First-principles data

hydroxylated monoclinic HfO$_2$ (-111) with terminal and bridging OH densities of 2.3 and 2.3 nm⁻² respectively, reaction OH* + N2H4 → NHNH2* + H2O (surface group's replacement), computational cell spanning 1.31 nm^2 | RPBE//r²SCAN+rVV10 (remark: not checked against measurements; the barrier may be largely the molecule's release from another site) | energy barrier relative to the adsorbed reactants: 1.05 eV | ΔE$_{TS}$ (vs. separated reactants): 0.20 eV | backward activation energy from the adsorbed product complex: 0.27 eV | largest energy rise from any state to any later state along the reaction coordinate, including product desorption: 1.06 eV
H/Si(110) at a coverage of one H on every top-layer Si atom, etch step H2O2(g) → H2O (near the surface, with no covalent bond to it) + O (on the site's own Si and its neighbour Si), with the surface's Si-Si (the named bond) parted (the first reaction of H2O2 near the Si-Si chain bond of (*Si)(*SiH)Si(OH)2; once the site has reacted with 1 H2O), lateral cell size: 1.25 nm² | HSE06-D3(BJ)//r²SCAN+rVV10 with a ωB97M-V cluster correction (remark: r2SCAN+rVV10 missed its lab check on barriers; another bond may react more easily) | activation barrier relative to the adsorbed reactants: 1.25 eV | ΔE$_{TS}$ vs. isolated reactants: 0.73 eV | backward activation energy E$_a$,b: 6.45 eV
Ge(100)-(2×1) bearing one H and one SH per dimer, with the SH groups lined up along one side of the row, etch step (*Ge)2(*GeH)Ge(SH) + H2O(g) → (*Ge)2(*GeH)Ge(OH) + H2S(g) (H2O replacing SH), site Ge, bonds at the start: S 2.26 Å, Ge 2.45 Å, Ge 2.46 Å, Ge 2.50 Å, 1.28 nm² cell | r²SCAN+rVV10 (remark: this method missed its lab check on barriers) | activation barrier relative to the adsorbed state: 1.21 eV | ΔE$_{TS}$ (relative to the separated reactants): 0.76 eV | backward barrier from the adsorbed product state: 0.58 eV
β-Si$_3$N$_4$(0001) terminated with 6.0 NH$_2$ and 6.0 NH groups per nm², reaction N-H* + VO(OiPr)3 → N-VO(OiPr)2* + iPrOH (first ligand exchange), 1.50 nm² simulation cell | rev-vdW-DF2//r²SCAN+rVV10 (remark: r2SCAN+rVV10 missed its lab check on barriers) | activation barrier relative to the adsorbed state: 1.14 eV | energy of the transition state above the separated reactants: 0.32 eV | backward barrier from the adsorbed products: 0.76 eV | overall barrier height, largest energy difference between any state and a later, higher one, counting desorption: 1.14 eV
bare Mo(110), reaction Cu(acac)2 → Cu(acac)* + acac* (dissociative adsorption), 1.12 nm² cell | RPBE//r²SCAN+rVV10 (remark: r2SCAN+rVV10 missed its lab check on barriers; a higher saddle may lie on the way; a lower path may exist; crowded by its periodic images; the saddle covers only a later part of the step; the saddle may be that of another motion) | activation barrier relative to the adsorbed state: -0.14 eV | effective energy barrier (largest climb from any state to any later state on the path): 0.00 eV
clean 2×1 surface of pseudomorphic Si$_{0.5}$Ge$_{0.5}$(001) with the Si in-plane lattice parameter (in-plane strain −2.0%), reaction SiH3CH3(g) → SiH2CH3* + H* (dissociative adsorption; SiH2CH3 goes to the Ge atom and H to the Si atom) at the two atoms of one dimer (bare Si and bare Ge), 2.36 nm² simulation cell | rev-vdW-DF2//r²SCAN+rVV10 (remark: r2SCAN+rVV10 missed its lab check on barriers; one random arrangement of the alloy) | activation barrier relative to the adsorbed state: 0.49 eV | energy of the transition state above the separated reactants: -0.08 eV | ΔE‡_rev: 1.51 eV | effective energy barrier (largest climb from any state to any later state on the path): 0.49 eV
α-cristobalite SiO$_2$(101) surface with 4.9 single silanol groups/nm², reaction Ta-O-H* + TiCl4 → Ta-O-TiCl3* + HCl (next cycle's ligand exchange; following O-H* + TaCl5 → O-TaCl4* + HCl and then O-TaCl4* + H2O → O-TaCl3(OH)* + HCl and then O-TaCl3(OH)* + H2O → O-TaCl2(OH)2* + HCl and then O-TaCl2(OH)2* + H2O → O-TaCl(OH)3* + HCl and then O-TaCl(OH)3* + H2O → O-Ta(OH)4* + HCl; the grafted Ta is bonded to one O and one OH of the surface), computational cell spanning 1.63 nm^2 | RPBE//r²SCAN+rVV10 (remark: r2SCAN+rVV10 missed its lab check on barriers) | energy barrier relative to the adsorbed reactants: 0.78 eV | ΔE$_{TS}$ (vs. separated reactants): 0.67 eV | backward activation energy from the adsorbed product complex: 0.30 eV
unpassivated surface of amorphous Al$_2$O$_3$, etch step (*Cl)(*O)(*OH)2AlCl2 → the surface without it + AlCl3(g) (AlCl3 leaving; once the site has reacted with 3 HCl), at the Al that starts bonded to O at 1.87, O at 1.94, O at 1.99, Cl at 2.25, Cl at 2.35 and Cl at 2.43 Å, whose 1.94 Å bond breaks, whose 1.87 Å bond breaks, whose 1.99 Å bond breaks, 1.11 nm² cell | rev-vdW-DF2//r²SCAN+rVV10 (remark: not checked against measurements; a higher saddle may lie on the way; it's only for a move to another site; one patch of a glass that a learned potential made; the saddle covers only part of the step; the saddle may be that of another motion) | energy barrier measured from an intermediate state: 1.19 eV | reverse barrier height (from an intermediate state): 0.73 eV | overall activation barrier including desorption (largest uphill energy difference from any state to a later one): 3.03 eV
bare InP(110), reaction N2H4 → NHNH2* + H* (dissociative adsorption), 1.47 nm² cell | RPBE//r²SCAN+rVV10 (remark: r2SCAN+rVV10 missed its lab check on barriers) | activation barrier relative to the adsorbed state: 1.66 eV | energy of the transition state above the separated reactants: 0.96 eV | ΔE‡_rev: 0.86 eV
bare InAs(110) surface, reaction GaCl3(g) → GaCl2* + Cl* (dissociative adsorption; GaCl2 goes to the As atom and Cl to the In atom) at two bonded surface atoms (bare In and bare As), 1.57 nm² simulation cell | RPBE//r²SCAN+rVV10 (remark: r2SCAN+rVV10 missed its lab check on barriers) | activation barrier relative to the adsorbed state: 0.63 eV | energy of the transition state above the separated reactants: -0.46 eV | ΔE‡_rev: 0.09 eV
GaF$_3$(01-12) (5-fold-coordinated site), ligand transfer F* + SiCl3(CH3) → Cl* + SiFCl2(CH3), which hands Cl to a top Ga atom (originally bonded to 5 F), in-plane supercell area: 2.01 nm2 | ωB97M-V//r²SCAN+rVV10 (remark: r2SCAN+rVV10 missed its lab check on barriers) | activation barrier relative to the adsorbed state: 0.40 eV | ΔE$_{TS}$ (relative to the separated reactants): -0.45 eV | backward barrier from the adsorbed product state: 1.00 eV
3C-SiC(001) 2×1 covered by H, reaction CH4(g) + H* → CH3* + H2(g) (exchange with a surface group; the two bonds swap partners) at a surface Si atom, 1.52 nm² simulation cell | RPBE//r²SCAN+rVV10 (remark: not checked against measurements) | activation barrier relative to the adsorbed state: 3.56 eV | energy of the transition state above the separated reactants: 3.63 eV | backward barrier from the adsorbed products: 3.00 eV | overall barrier height, largest energy difference between any state and a later, higher one, counting desorption: 3.63 eV
clean (111)A surface of GaAs with 2×2 reconstruction, reaction AsH2C(CH3)3(g) → AsHC(CH3)3* + H* (dissociative adsorption; AsHC(CH3)3 goes to the Ga atom and H to the As atom) at two bonded surface atoms (bare Ga and bare As), 1.66 nm² simulation cell | ωB97M-V//r²SCAN+rVV10 (remark: r2SCAN+rVV10 missed its lab check on barriers) | activation barrier relative to the adsorbed state: 1.45 eV | energy of the transition state above the separated reactants: 0.69 eV | ΔE‡_rev: 1.31 eV | effective energy barrier (largest climb from any state to any later state on the path): 1.45 eV
bare Ag(111), reaction N2H4 → NHNH2* + H* (dissociative adsorption), 1.15 nm² cell | RPBE//r²SCAN+rVV10 (remark: r2SCAN+rVV10 missed its lab check on barriers) | activation barrier relative to the adsorbed state: 1.79 eV | energy of the transition state above the separated reactants: 1.76 eV | ΔE‡_rev: 0.14 eV
clean In-adatom InN(0001)-(2×2) surface, reaction Ga(C2H5)3(g) → Ga(C2H5)2* + C2H5* (dissociative adsorption; Ga(C2H5)2 goes to the In adatom and C2H5 to the In rest atom) at an adatom and the nearest rest atom (bare In and bare In), 1.30 nm² simulation cell | HSE06-D3(BJ)//r²SCAN+rVV10 (remark: r2SCAN+rVV10 missed its lab check on barriers; a barrierless path may exist; a lower path may exist) | activation barrier relative to the adsorbed state: 0.25 eV | energy of the transition state above the separated reactants: -1.42 eV | ΔE‡_rev: 0.30 eV | effective energy barrier (largest climb from any state to any later state on the path): 0.25 eV
hydroxylated anatase TiO2(001), with 4.7 terminal OH per nm², reaction OH* + phenol → OPh* + H2O (surface group's replacement), 1.28 nm² cell | rev-vdW-DF2//r²SCAN+rVV10 (remark: not checked against measurements) | activation barrier relative to the adsorbed state: 0.61 eV | energy of the transition state above the separated reactants: -0.20 eV | backward barrier from the adsorbed products: 0.19 eV | overall barrier height, largest energy difference between any state and a later, higher one, counting desorption: 0.61 eV
hydroxylated In$_2$O$_3$ (bixbyite) (111), 3.4 bridging OH/nm^2, reaction O-ZnCl* + H2O → O-Zn(OH)* + HCl (co-reactant's ligand exchange; following O-H* + ZnCl2 → O-ZnCl* + HCl; the grafted Zn is bonded to one O and one OH of the surface), 1.78 nm² simulation cell | r²SCAN+rVV10 (remark: this method missed its lab check on barriers; a lower path may exist; no saddle was found) | activation barrier relative to the adsorbed state: 2.57 eV
hydroxylated wurtzite ZnO(0001), with 5.6 bridging OH per nm², reaction O-ZnCl* + H2O → O-Zn(OH)* + HCl (co-reactant's ligand exchange; following O-H* + ZnCl2 → O-ZnCl* + HCl; the grafted Zn is bonded to one O and one OH of the surface), computational cell spanning 1.08 nm^2 | rev-vdW-DF2//r²SCAN+rVV10 (remark: r2SCAN+rVV10 missed its lab check on barriers; a higher saddle may lie on the way; a lower path may exist; other bonds change too; the barrier may be largely the molecule's release from another site; the polar slab has an unscreened field; the products lie above the transition state; the reference surface relaxed to a lower form; the saddle covers only part of the step; the surface rearranged as it relaxed) | energy barrier relative to the adsorbed reactants: 1.05 eV | ΔE$_{TS}$ (vs. separated reactants): -0.31 eV | largest energy rise from any state to any later state along the reaction coordinate, including product desorption: 2.28 eV
α-AlF$_3$(11-20), ligand transfer F* + Hhfac → hfac* + HF, which hands hfac to a top Al atom (originally bonded to 5 F), in-plane supercell area: 1.39 nm2 | rev-vdW-DF2//r²SCAN+rVV10 (remark: r2SCAN+rVV10 missed its lab check on barriers) | activation barrier relative to the adsorbed state: 1.35 eV | ΔE$_{TS}$ (relative to the separated reactants): -0.16 eV | backward barrier from the adsorbed product state: 0.41 eV
amorphous form of AlOF, ligand transfer F* + GeCl4 → Cl* + GeFCl3, which hands Cl to a top Al atom (originally bonded to 4 F and 2 O), in-plane supercell area: 1.39 nm2 | HSE06-D3(BJ)//r²SCAN+rVV10 (remark: r2SCAN+rVV10 missed its lab check on barriers; one site of one small amorphous model; the starting site has a lower form) | activation barrier relative to the adsorbed state: 1.01 eV | ΔE$_{TS}$ (relative to the separated reactants): 0.39 eV | backward barrier from the adsorbed product state: 1.03 eV | maximum energy climb along the path through desorption, from any state to a later one: 1.01 eV